First-principles data

Crystal  Space group  System  Theory  Remark  Result
3C-SiC (space group F-43m) with 0.926% of the Si atoms replaced by Bi (4.5×10²⁰ cm⁻³)  -  periodically repeated neutral dopants, lattice constants fixed at the undoped r2SCAN values, no SOC  LAK on r2SCAN geometries  not checked against measurements  Fermi level relative to the conduction band minimum in the rigid-band model of the undoped host with the same number of electrons 0.295 eV; Fermi-level density of states N(E$_{F}$) for the same number of electrons in rigid host bands 2.4e+21 per eV per cm³
the gas-phase abstraction MoH2Cp2 + NH2 → MoHCp2 + NH3  -  -  ωB97X-D3(BJ)  -  charge on Mo in the first product from Hirshfeld population analysis 0.36 e; distance between the newly bonded N and H atoms in the second product 1.01 angstrom; MBO(N–H) for the new bond in the second product 1.00; Hirshfeld atomic charge of N in the second reaction product -0.33 e
AlMe2Cl adsorbed on bare tetragonal SrTiO3(001), TiO2-ended  -  coverage 0.83 × 10¹⁴ cm⁻², molecular state  rev-vdW-DF2//r2SCAN+rVV10  not checked against measurements; partly dissociated, with a bond stretched by over 18%; the real surface's reconstruction is left out; counts from the monomer, though the vapour can be largely dimers; at best metastable, as a reacted form is lower in r2SCAN+rVV10  adsorption energy (negative if bound) -2.36 eV
gaseous Fe(tBu-amd)2  -  from the crystal with space group Aea2, 2 formula units per primitive cell  rev-vdW-DF2  -  dipole moment 0.06 D; lowest harmonic vibrational wavenumber 8 cm⁻¹; average Fe–N bond length 2.000 angstrom
amorphous Si3N4 with 4.3 NH2 and 4.3 NH per nm²  -  reaction NH2* + MeSO3H → O3SMe* + NH3 (MeSO3H = methanesulfonic acid), 1.16 nm² cell, gas at 10 Pa  transition-state theory on optB88-vdW//r2SCAN+rVV10  r2SCAN+rVV10 missed its lab check on sticking probabilities; its edge-sharing tetrahedra may be unusually reactive; one patch of a glass that a learned potential made; the slab has a lower form  Arrhenius activation energy E$_{a}$ with the adsorbed state as initial state, T = 250 °C 0.53 eV; log10(k/s⁻¹) from the adsorbed state at 250 °C 7.1; log10 of the back-reaction rate constant in s⁻¹ at 250 °C 2.8; log10 of the reaction probability at 250 °C -0.5
TiN(111) terminated by a full O overlayer where the next N plane would sit, with one H per three O  -  reaction H2 → H* + H*, A = 0.93 nm² per cell  r2SCAN+rVV10  -  length of the new H-O bond in the product (shorter of two) 0.96 Å; length of the new H-O bond in the product (longer of two) 0.96 Å
Ta adatom on the Si-terminated C40 TaSi$_{2}$(10$\bar{1}$1) surface  -  topmost atoms moved to the most favorable positions found, as-cut periodicity retained  r²SCAN  not checked against measurements; its lowest form is Ta on Si's site plus Si adatom; a lower path may exist  Vineyard prefactor for hopping across [010] 5.0 THz; magnitude of the imaginary phonon frequency at the diffusion saddle point, across [010] 1.5 THz
Ruddlesden-Popper Sr5Ti4O13  -  (001) film at +0.5% biaxial strain, space group C2/c, the ideal Ruddlesden-Popper cell's axes a ≤ b, single domain at 0 K and fixed strain  LDA  the same calculation in r2SCAN+rVV10 missed its lab check; functionals disagree on whether it's polar  orientationally averaged static dielectric constant 413; static relative permittivity along the film normal 42.3; a-axis static dielectric constant 600; b-axis static k value 600; static dielectric constant along c 42.3
hydroxylated α-cristobalite SiO$_{2}$(101) (single silanols, 4.9 OH/nm²)  -  C atom (in C7H20HfN3; bonded to 3 H and N; one of 3 alike) of the adsorbed product of the step O-Hf(NEtMe)3* + MeNH2 → O-Hf(NHMe)(NEtMe)2* + HNEtMe (earlier: Hf(NEtMe)4 binds at O-H and loses NEtMe as HNEtMe), coverage = 0.61/nm2  r2SCAN on r2SCAN+rVV10 geometries  the product may have lower forms  atoms-in-molecules (AIM) charge on C in the ground state 0.38 e; final-state Bader charge of C, including the core-hole charge -0.75 e; increase in the adsorbate's Bader electron population with the core hole (an overestimate of the charge transfer) 0.09; initial-state C 1s CLS range over like atoms (max − min) 0.38 eV
gaseous BO2⁻  -  singlet, anion of: boron dioxide  ωB97X-D3(BJ)  -  net atomic charge of boron in the Hirshfeld scheme 0.16 e; Hirshfeld charge on each O atom -0.58 e
H$_{2}$* → 2 H* on Ir(111)  -  -  r2SCAN+rVV10//rev-vdW-DF2  not checked against measurements  energy of reaction with all species adsorbed separately -1.18 eV
fourth transition state in the aqueous cleavage of the Si-O bond of SiF2-O in the ring SiF2O(SiH2O)3 (a cluster model of SiO2) by acid hydrolysis with H3O⁺  -  3 further explicit waters, etchant at 1 mol/L, associative path; at this point: Si-O breaks  B3LYP-D4/C-PCM  -  Si–O_LG distance (LG: leaving group) 2.236 angstrom; magnitude of the imaginary vibrational frequency 151 cm⁻¹
Ru  P6$_{3}$/mmc, no. 194  In solute–vacancy exchange jump into a neighboring Ru site, jump vector (1, 1, 0) in fractional coordinates, jump length 2.7 Å  r2SCAN + a wind-force scattering model  this method missed its lab check; its sign is often wrong in transition metals  K (= Z*$_{w}$·ρ, j ∥ jump direction, negative along the electron flow) 57 micro-ohm cm
RuAl  Pm$\bar{3}$m, no. 221  O atoms randomly occupying interstitial sites, c = 6.1/100 per lattice site  r2SCAN on PBEsol geometries  -  Fermi-level DOS per atom 0.58 states/(eV atom)
(10$\bar{1}$4) surface of NiCl$_{2}$ with one extra NiCl$_{2}$ unit  -  reaction Ni* + 2 Cl* + 2 Hacac(g) → Ni(acac)2(g) + 2 HCl(g) at the added Ni atom (originally bonded to 4 Cl), surface area of 1.44 nm² per cell  ωB97M-V//r2SCAN+rVV10  r2SCAN+rVV10 missed its lab check on which materials etch; another spin state is close in energy  overall ΔE per removed atom 0.97 eV
amorphous In-Ga-Zn oxide (In:Ga:Zn = 1:3:2)  -  Ga atom (bonded to 4 O at 1.80 to 1.89 Å) (the highest in coupling of 4 such), defect-free, quenched sample 4  r2SCAN with semicore states  such values missed their lab check; a learned potential made the glass  ⁷¹Ga quadrupole coupling constant (C_Q) -13.7 MHz
P42/nmc-phase HfO$_{2}$ whose cation sites are 18.8% Sc and whose O sites are 4.69% vacant, the vacancies compensating the dopant  -  σ = 0, single SQS configuration, Hf$_{26}$Sc$_{6}$O$_{61}$  LDA  the same calculation in r2SCAN+rVV10 missed its lab check; the polar phase is strongly distorted; a more distorted form of the stress-free polar phase is lower; the tetragonal cell is distorted, and is tetragonal only on average; nearer to cubic than to tetragonal  energy relative to the polar orthorhombic Pca2_1 phase -44.2 meV per formula unit
zinc-blende GeSi  F-43m  Mg on Ge's site  r²SCAN  -  Bader charge of the Mg atom in charge state 0 1.50 e; Bader charge of the Mg atom in charge state -1 1.51 e; Bader charge of the Mg atom in charge state -2 1.53 e
rutile TiO2  P42/mnm  interstitial H next to interstitial H, charge +1, spin 1/2, about C1 symmetry, nucleus: H with 1 O at 0.98 Å, part of the defect, 6.18 Å from the atom with the most spin  HSE06  this charge is never the stable one  ¹H Fermi contact coupling 0.00 MHz; ¹H dipolar hyperfine coupling T (A∥ = a$_{iso}$ + 2T) 0.29 MHz; integrated spin magnetization in the atom's Voronoi volume 0.000 electrons
Al3Ta  I4/mmm  Ta on Al's site paired with one Al vacancy, D022 structure  PBEsol  the same calculation in r2SCAN missed its lab check on diffusion in compounds  effective defect formation energy in the stoichiometric compound at 300 °C 2.62 eV
bare TiN(100) versus amorphous SiO2 with 4.1 OH per nm²  -  initial uptake of methoxo(methyl)bis(methylcyclopentadienyl)hafnium with no inhibitor, precursor at 10 Pa  transition-state theory on r2SCAN+rVV10 (no better than guessing on published processes)  this method missed its lab check on sticking probabilities; first steps on ideal surfaces, not a film's selectivity; one patch of a glass that a learned potential made; the limits are for a further step that takes 1 s or no time; the reference surface relaxed to a lower form; the slab has a lower form; this approach missed its lab check on selectivity; uptake on TiN(100) may be too high  lower limit of log10 of the uptake rate on TiN(100) over that on SiO$_{2}$ at 150 °C -1.7; lower limit of log10 of the uptake rate on TiN(100) over that on SiO$_{2}$ at 250 °C -4.6; lower limit of log10 of the uptake rate on TiN(100) over that on SiO$_{2}$ at 350 °C -6.1; upper end of the estimated range of log10 of the TiN(100)-to-SiO$_{2}$ uptake rate ratio at 150 °C -0.1; upper end of the estimated range of log10 of the TiN(100)-to-SiO$_{2}$ uptake rate ratio at 250 °C -0.5; upper end of the estimated range of log10 of the TiN(100)-to-SiO$_{2}$ uptake rate ratio at 350 °C -0.5
TiSi$_{2}$  Fddd, no. 70  Ga$_{\mathrm{Si}}$ defect, lattice parameters ordered a < b < c  PBEsol + defect scattering theory  not checked against measurements  Tr(Δρ$_{0}$)/(3c) (c → 0) 2.32 μΩ cm per at.%
gas-phase ligand exchange Al(CH3)2Cl + Al(CH3)2Cl → Al(CH3)Cl2 + Al(CH3)3  -  -  PBE0-D3(BJ)//ωB97X-D3(BJ)  not checked against measurements  ΔH$_{rxn}$ at 298 K 17.9 kJ mol⁻¹
amorphous In-Zn oxide (In:Zn = 1:3)  -  Zn atom (bonded to 4 O; 2.79 Å from the defect) at an O vacancy holding one H (charge -1; as H on metal; the missing O was bonded to 1 In and 3 Zn; nearest metals Zn at 1.5 Å, Zn at 2.0 Å, Zn at 2.1 Å, In at 2.1 Å and In at 3.5 Å)  r²SCAN  such values missed their lab check; a learned potential made the glass; it may ionize in a larger cell; metals trap two of the electrons, and in HSE06 such forms are almost never as stable as charge +1  C_Q (e²qQ/h) of ⁶⁷Zn 30.4 MHz; asymmetry parameter η of the electric field gradient tensor 0.41
P21/c monoclinic phase of ZrO$_{2}$ with Sc dopants at 6.25% of cation sites and charge-neutralizing O vacancies at 1.56% of sites  -  0% biaxial strain relative to the polar phase's (001) plane, lowest-energy orientation for this phase, one Zr$_{30}$Sc$_{2}$O$_{63}$ SQS cell  LDA  not checked against measurements  smallest of the three pseudocubic lattice parameters 5.015 angstrom; intermediate pseudocubic lattice parameter 5.201 angstrom; long-axis lattice parameter of the pseudocubic cell 5.241 angstrom
gas-phase ion-pair formation e⁻ + InMeF(dmp) → InMeF⁻ + dmp⁺ (rearranged) + e⁻  -  dmp: 3-dimethylaminopropyl  PBE0-D3(BJ)//ωB97X-D3(BJ)  not checked against measurements  thermochemical threshold at 0 K 6.41 eV
Al$_{2}$O$_{3}$ (amorphous, 7.2 surface OH per nm²)  -  P atom (in Cl2P; bonded to 2 Cl, and to O of the surface) of reacted PCl3 (split into Cl2P (on O) and HCl (with H from the slab, with no bond to the surface)), coverage = 0.90/nm2  r2SCAN ΔSCF on r2SCAN+rVV10 geometries  not checked against measurements; one small patch, and a learned potential made the glass; the surface is metastable, as it has a lower form; other products may be lower  P 2p3/2 CLS relative to P coordinated to 3 Cl in an isolated PCl$_{3}$ molecule -1.83 eV; P 2p3/2 CLS in the initial-state approximation, relative to P bonded to 3 Cl in an isolated PCl$_{3}$ molecule -1.04 eV; final-state term of ΔBE(P 2p3/2) vs. gas-phase PCl$_{3}$ (reference P bonded to 3 Cl) -0.79 eV
Zr$_{4}$NiP  P4/mcc, no. 124  r2SCAN-optimized geometry  LAK  -  average Fermi velocity 2.85 ×10⁵ m/s
wurtzite GaN alloyed with Ca and Zr at 4.17% and 4.17% of the cation sites, respectively  -  σ = 0, single SQS configuration, Ga$_{44}$Ca$_{2}$Zr$_{2}$N$_{48}$  r2SCAN+rVV10  -  mean BEC of Ga perpendicular to c 2.66 e; average cc component of the Born effective charge tensor of Ga 2.79 e; mean BEC of Ca perpendicular to c 2.17 e; average cc component of the Born effective charge tensor of Ca 2.30 e; mean BEC of Zr perpendicular to c 3.75 e; average cc component of the Born effective charge tensor of Zr 4.28 e
bare Si(100) p(2×2) surface with tilted dimers  -  surface Si atom (bonded to 3 Si, and to O of the adsorbate; 0.5 Å below the adsorbate-free surface's top heavy atom) beside intact adsorbed iPrOH, coverage = 0.85/nm2  HSE06 ΔSCF on r2SCAN+rVV10 geometries  -  Si 2p3/2 binding energy (referenced to the vacuum level of the adsorbate-free surface, calibrated to one measured line) 105.32 eV; Si 2p3/2 core-level shift with respect to the substrate line 1.02 eV
organosilicate glass (SiCOH) with two methyl groups to three Si (modelled as Si27C18O45H54)  -  reaction Si-O + H2S → Si-SH + H-O of one molecule with one Si-O bond, at one 1.63 Å bond picked as typical, with the attacked Si bonded to 3 O and 1 C, and the leaving O to 2 Si at an angle of 148° to the bond  transition-state theory on r2SCAN+rVV10  not checked against measurements; the glass is a bond-switching model; may be several orders of magnitude too high; rough, as the saddle's unstable mode wasn't resolved; no tunnelling or back reaction  common logarithm of the rate constant in s⁻¹ at T = 25 °C, given a molecule neighboring the bond -22.6; log10 of the reaction rate per bond in s⁻¹ at 25 °C, in equilibrium with the gas at 1 bar -30.3
gas-phase dissociation RuCp(allyl) → Ru(allyl) + Cp  -  -  r2SCAN-D4//ωB97X-D3(BJ)  not checked against measurements  dissociation energy at 0 K 4.32 eV